DFT results

r²SCAN run on low-density a-InGaZnO4 (ρ = 5.53 g/cm³), In atom (bonded to 5 O at 2.05 to 2.16 Å), defect-free, quenched sample 6 (remark: such values missed their lab check, which had only other elements; a learned potential made the glass; the sign means little, as η is near 1) finished: indium-115 quadrupolar coupling C_Q = 120 MHz, EFG tensor asymmetry = 0.91